Lu2AgTl (Fm-3m, #225), P = 1.5 GPa by r²SCAN (remark: doubtful: the pseudopotential, basis or grid may have caused an error) → lowest optical phonon at the zone centre (negative if imaginary) 69.11 cm⁻¹
V4Ni4B2Si5 (I4/mmm, #139) by GGA-PBE → net magnetic moment 0.00 μB/atom